DFT results

Q: What does r2SCAN+rVV10//rev-vdW-DF2 give for SiH4(ads) → SiH3(ads) + H(ads) on Mo(110) at a F precoverage of 10.7 nm⁻² (simulation cell of 1.12 nm² in the surface plane) (remark: the same calculation in rev-vdW-DF2 missed its lab check on clean surfaces' barriers; the layer has a lower arrangement that the search missed; the layer rearranges into a higher form than its reference, and a lower one may exist; the top lies below the separated reactants or products)?
A: The transition-state energy relative to the gas-phase reactant is -1.67 eV.